compound	symmetry	system	functional	result
Sc$_4$GeTe$_3$	P2/c, no. 13	(121) surface plane	DFT (r2SCAN)	work function 3.46 eV
tin sesquiselenide (Sn$_2$Se$_3$)	P-3m1, no. 164	-	the Boltzmann equation for a metal (on r²SCAN's electron-phonon coupling, with PBEsol's spin-orbit correction)	mean free path of electrons at 300 K in r2SCAN, with any correction for spin-orbit coupling 3.8 nm; phonon-limited resistivity at 300 K in r2SCAN, with any correction for spin-orbit coupling 125.86 μΩ cm; resistivity at 300 K of a square wire 8 nm wide in r2SCAN, with any correction for spin-orbit coupling 141.2 μΩ cm; Drude lifetime of the electrons at 300 K 6.02 fs; ratio of the highest to the lowest resistivity by direction in r2SCAN, with any correction for spin-orbit coupling 1.77; phonon-limited resistivity at 300 K along the best direction in r2SCAN, with any correction for spin-orbit coupling 107.65 μΩ cm
CuCd$_2$InS$_4$	I-42m, no. 121	-	hybrid DFT (HSE06)	computed band gap 1.50 eV
InSnTe	R-3m, no. 166	-	r²SCAN+rVV10	free path beyond which half of the heat is carried at 300 K by the Boltzmann equation in r2SCAN 79.4 nm; share of the heat-carrying phonons' scattering that is by four-phonon collisions at 300 K by the Boltzmann equation in r2SCAN 15.8 %